Compound; Symmetry; Case; Theory; Remark; Maximum zone-center phonon frequency (no LO-TO splitting) [cm⁻¹]
TiTa₂W₃; P4/mmm, #123; -; PET-MAD-S 1.6 (machine-learned potential); without LO-TO splitting; 263
L12 Fe₃Ga; Pm3̄m, #221; -2% biaxial strain in the (001) plane; r2SCAN; without LO-TO splitting; 319